{"compound": "ordered Cd0.8Zn0.2Se", "space_group": "#160", "method": "Boltzmann transport at a constant relaxation time (r2SCAN's bands fitted to HSE06's, with spin-orbit coupling)", "maximum n-type power factor at 600 K (τ = 10 fs) [μW/(cm K²)]": 3.7, "maximum n-type power factor along the best axis at 600 K (τ = 10 fs) [μW/(cm K²)]": 3.7, "(S²σ)_max for hole doping (CRTA, τ = 10 fs, T = 600 K) [μW/(cm K²)]": 15.6, "(S²σ)_max for hole doping along the highest-PF axis (CRTA, τ = 10 fs, T = 600 K) [μW/(cm K²)]": 18.6, "hole transport effective mass at 600 K and a carrier density of 10²¹ cm⁻³ [mₑ]": 1.24, "Seebeck coefficient at 600 K and a hole concentration of 10²¹ cm⁻³ in the constant relaxation time approximation [μV K⁻¹]": 84.2}